Calculated properties

Task: estimate the r2SCAN result for an O atom (bonded to 2 Ga and 1 Zn; 3.95 Å from the defect) at interstitial H (charge +1; as a hydroxyl; nearest metals In at 2.6 Å, Zn at 2.6 Å, Ga at 2.7 Å, In at 2.8 Å and Zn at 2.8 Å) in low-density a-InGaZnO4 (ρ = 5.24 g/cm³) (remark: not checked against measurements; a learned potential made the glass; without the cell's charged background, about 0.2 eV higher per unit of positive charge; with the core hole its sign may differ).
Answer: initial-state O 1s core-level shift (CLS) from the mean O binding energy in the defect-free film 0.43 eV and initial-state ΔBE(O 1s) vs. the same atom without the defect 0.40 eV